First-principles data

| compound | space group | functional | theoretical band-gap energy [eV] | expt. |
|---|---|---|---|---|
| Mg2SiO4 | P-3m1, trigonal | DFT-HSE06 | 6.67 | Mg2SiO4 (forsterite, olivine, Pnma): band gap 8.8 eV (approximate) |